compound, space group, case, method, result
MoNiP2, P6_3/mmc, -, r²SCAN, ΔEf -0.63 eV/atom
TaSbO5, C2/c, temp. 300 K, r²SCAN, 50% thermal conductivity accumulation frequency 103 cm^-1; 90% thermal conductivity accumulation frequency 301 cm^-1